DFT results

HSE06 run on HfO₂/SiO₂ bilayer on (001)-oriented Si₀.₇₅Ge₀.₂₅ epitaxially strained to the Si lattice, added S atom (bonded to 1 Si at 2.06 Å and 1 Ge at 2.31 Å with an angle of 96°; 0.1 Å into the Si0.75Ge0.25 from the Si0.75Ge0.25/SiO2 interface at the channel's upper face) at a Si dangling bond (backed by one Ge, one O and one Si) with added S (charge +1; at the Si0.75Ge0.25/SiO2 interface at the channel's upper face) in a stack (remark: one small model of the interface; the alloy is an ordered stand-in; the defect has rebonded away from its first site) finished: sulfur partial atomic charge (IAO scheme, ground state) = -0.36 e